Computed values

sodium iridium fluoride NaIrF₆ (space group R-3, #148), +1.5% uniaxial strain along [1-100] by DFT (PBEsol) (remark: without LO-TO splitting) → ω_max(Γ) 660 cm⁻¹
GaAl₃P₃As (space group Pmm2, #25) by DFT (PBEsol) (remark: without LO-TO splitting) → ω_max(Γ) 453 cm⁻¹
intermetallic La₂RhGa (space group Amm2, #38) by DFT (PBEsol) (remark: without LO-TO splitting) → ω_max(Γ) 168 cm⁻¹
cobalt zinc germanide Co₂Zn₂Ge (space group P-3m1, #164), -1.6% uniaxial strain along [11-20] by MACE-MPA-0 (machine-learned potential) (remark: without LO-TO splitting) → ω_max(Γ) 271 cm⁻¹
intermetallic TaAlIr₃ (space group Cmcm, #63) by r2SCAN meta-GGA (remark: without LO-TO splitting) → ω_max(Γ) 340 cm⁻¹
intermetallic TiRuAl₄ (space group Cmmm, #65) by SevenNet-l3i5 (machine-learned potential) (remark: without LO-TO splitting) → ω_max(Γ) 400 cm⁻¹
VCu3 (space group Pm-3m) by MACE-MPA-0 (machine-learned potential) (remark: without LO-TO splitting) → ω_max(Γ) 208 cm⁻¹
magnesium cadmium sulfide MgCd₂S₃ (space group P3m1, #156), -2% biaxial strain in the (0001) plane by r2SCAN meta-GGA (remark: without LO-TO splitting) → ω_max(Γ) 387 cm⁻¹
cobalt magnesium carbide Co₃MgC (space group Pm-3m, #221), on the lattice of Co3ZnC by MACE-MPA-0 (machine-learned potential) (remark: without LO-TO splitting) → ω_max(Γ) 502 cm⁻¹
Mg₅S₃SeTe (space group Imm2, #44), +6.75% shear strain between [100] and [010] by DFT (PBEsol) (remark: without LO-TO splitting) → ω_max(Γ) 370 cm⁻¹
γ-TiAl (space group P4/mmm) by PET-OMAD-S (machine-learned potential) (remark: without LO-TO splitting) → ω_max(Γ) 306 cm⁻¹
indium aluminum antimonide InAl₂Sb₃ (space group Imm2, #44) by PET-OMAD-S (machine-learned potential) (remark: without LO-TO splitting) → ω_max(Γ) 304 cm⁻¹